Computed values

titanium monosilicide in P4/mmm, No. 123; DFT (PBEsol); D(E) averaged from about 0.2 eV below to about 0.2 eV above E<sub>F</sub> 1.059 states/eV per atom